Computed values

| Compound | Symmetry | Case | Theory | Remark | Result |
|---|---|---|---|---|---|
| rhombohedral PbAt2 | No. 166 | isolated sheet, 2 monolayers | LAK | - | electron affinity (EA) 3.74 eV |
| orthorhombic HfTiGe2O8 | No. 44 | neutral missing oxygen atom (site 2 of 4), 24-atom supercell, referenced to the pure elements | DFT-HSE06 | doubtful: it includes the strain energy of another functional's geometry | formation energy E_f 4.51 eV |
| monoclinic WAlO4 | No. 12 | lead incorporated on the aluminum sublattice, substitution level 1/6 | DFT-HSE06 | - | calculated largest spacing between adjacent energy levels near the Fermi level 1.551 eV; calculated energy gap between occupied and unoccupied states 1.551 eV; net spin magnetic moment per cell 1 μB |
| hexagonal YGa2 | No. 191 | - | SCAN | - | density of states within about 0.4 eV of the Fermi energy 0.394 states/eV per atom |
| tetragonal AuAg5Te8 | No. 82 | neutral gold self-interstitial, 28-atom supercell, referenced to the pure elements | MACE-MPA-0 (machine-learned potential) | - | formation energy E_f 0.21 eV |
| MnAu3Cu4 | Pmma | - | DFT-r2SCAN | - | cell parameter a 8.870 angstrom; lattice constant b 5.598 angstrom; c-axis length 4.595 angstrom |
| hexagonal VMoN2 | No. 187 | - | DFT-HSE06 | doubtful: it includes the strain energy of another functional's geometry | formation energy from the elements -0.80 eV atom⁻¹ |
| monoclinic Mg2CdZnO4 | No. 8 | (0 1 0) slab, 5.0 Å thick | DFT (LDA) | - | electron affinity (EA) 3.95 eV |
| tetragonal Sc3Si2 | No. 127 | arsenic incorporated on the silicon sublattice, substitution level 1/12 | r²SCAN+rVV10 | - | ΔE_sub -1.12 eV |
| YTaN2O | Pmc21 | (110) surface, 12.5 Å film | TASK | - | VBM depth below vacuum 5.77 eV |
| monoclinic Mg2MnSe3 | No. 8 | neutral missing selenium atom (next to 2 Mg and 2 Mn), calculated in a cell of 30 atoms | DD-r²SCANH | not the ground state | calculated largest spacing between adjacent energy levels near the Fermi level 2.924 eV; calculated energy gap between occupied and unoccupied states 2.924 eV; net spin magnetic moment per cell 25 μB; largest local spin magnetic moment μ_spin 4.572 μB |
| monoclinic WMoS3Se | No. 10 | isolated sheet, 2 monolayers | LAK | - | hole effective mass mh* harmonically averaged over directions 1.508 m_e |
| NbNiAs | - | film with its surfaces parallel to the (100) planes, ≈9-Å-thick layer | MS1 | - | density of states within about 0.2 eV of the Fermi energy 0.655 states/eV per atom |
| tetragonal Fe2NiB2 | No. 127 | cobalt incorporated on the iron sublattice, substitution level 1/16 | DFT-PBEsol | - | ΔE_sub 0.18 eV |
| hexagonal CuIn6Sb2 | No. 189 | - | DFT-r2SCAN | - | formation energy from the elements 0.03 eV atom⁻¹ |
| Ba4SrIn6 | P-6m2 | neutral In vacancy (5-fold site), 33-atom cell, from the pure elements | rMS-RPBEl | doubtful: it includes the strain energy of another functional's geometry | formation energy E_f 1.04 eV |
| B2 IrAl | - | gallium incorporated on the iridium sublattice, substitution level 1/16 | DFT-r2SCAN | - | cell parameter a 3.000 angstrom; ⟨dNN⟩ (dopant site, 8-fold coordination) 2.627 angstrom; atomic volume change ΔΩ/Ω0 0.634 % |
| orthorhombic Au4CuGa | No. 65 | (1 0 0) slab, 8.3 Å thick | HISS+SOC | - | work function 4.85 eV |
| hexagonal RhCo3 | No. 194 | (0001) slab, 4.1 Å thick | HSE03 | doubtful: the cells may be in different spin or electronic states, so their differences needn't come from the stated change | density of states within about 0.2 eV of the Fermi energy 0.521 states/eV per atom; spin polarization near the Fermi level -43.32 %; largest local spin magnetic moment μ_spin 2.227 μB |
| weissbergite (TlSbS2) | P-1 | (100) surface, 8.6 Å film | DFT-PBEsol | - | VBM depth below vacuum 4.98 eV |
| orthorhombic TiAl5 | No. 65 | - | AM05 | - | density of states within about 0.4 eV of the Fermi energy 0.601 states/eV per atom |
| alpha-magnesium silver antimonide | - | tellurium incorporated on the antimony sublattice, substitution level 1/8 | DFT-HSE06 | - | density of states within about 0.4 eV of the Fermi energy 0.137 states/eV per atom |
| BaRhTeO6 | P312 | (11-20) surface, 10.5 Å film | DFT-r2SCAN | - | magnetic moment 0.00 μB per atom |
| tetragonal Pb3Sn2S4Se | No. 107 | (1 0 0) slab, 4.2 Å thick | DFT-r2SCAN | - | electron affinity (EA) 3.15 eV |